Within HSE06+D3, ClMnO₃ (space group Cmc2₁, no. 36) (at 6 GPa) is found to have a distance from Cl to its farthest first-shell neighbor of 2.049 Å and a ΔV/V of -26.54 %.